DFT results

At the r²SCAN+rVV10 level, BaCu2Te2 in Pnma shows a root-mean-square displacement of Ba along one axis at 0 K of 0.041 Å, a root-mean-square displacement of Cu along one axis at 0 K of 0.056 Å and a root-mean-square displacement of Te along one axis at 0 K of 0.039 Å.

According to r²SCAN with spin–orbit coupling, free holes in antifluorite Na2Te has a thermopower at 900 K for a doping level of 1e+18 cm⁻³ of 787 uV/K, a thermopower at 900 K for a doping level of 1e+19 cm⁻³ of 589 uV/K, a thermopower at 900 K for a doping level of 1e+20 cm⁻³ of 391 uV/K and a thermopower at 900 K for a doping level of 1e+21 cm⁻³ of 202 uV/K.